Simulation summary

According to ωB97M-V//ωB97X-D3(BJ), gaseous TaCl2(OiPr) (name: dichloro(isopropoxo)tantalum) (remark: not checked against measurements; spin-contaminated) has an adiabatic electron affinity EA_ad of 0.72 eV.
At the HSE06-D3(BJ)//r²SCAN+rVV10 level, the reaction PH3(g) → PH2* + H* (dissociative adsorption) at two neighbouring atoms of a step's edge (bare Si and bare Si) on otherwise H-terminated 4H-SiC(000-1) with bilayer steps (2.62 nm² slab cell) (remark: not checked against measurements; a structure isn't fully relaxed; its electronic state is in doubt) shows an adsorption energy before reaction (negative if bound) of -0.86 eV and an E_rxn (product vs. separated reactants) of -3.40 eV.
At the DD-PBE0 level, one N atom replacing one O atom in amorphous In-Zn oxide (In:Zn atomic ratio 2:1) (on a fourfold-coordinated O site with In neighbors at 2.10, 2.18, 2.26 and 2.26 Å in the defect-free host) (remark: a learned potential made the glass; not checked against measurements, and a related check on crystals missed; one site in one model) shows a ΔE for filling V_O with ½N₂ (q = 0 → -1, EF = E_CBM, negative if favorable) of 0.95 eV and a ΔE for filling V_O with ½N₂ (q = +2 → -1, EF = E_CBM, negative if favorable) of 1.15 eV.
According to transition-state theory with Eckart tunneling on r²SCAN-D4//ωB97X-D3(BJ), the gas-phase ligand-exchange reaction AlF₃ + Si₂H₆ → AlHF₂ + SiH₃SiH₂F (remark: not checked against measurements) has a log10 k_HPL at 100 °C (k in cm³/molecule/s) of -17.6, a log10 k_HPL at 200 °C (k in cm³/molecule/s) of -16.7, a log10 k_HPL at 300 °C (k in cm³/molecule/s) of -16.2 and a log10 k_HPL at 400 °C (k in cm³/molecule/s) of -15.8.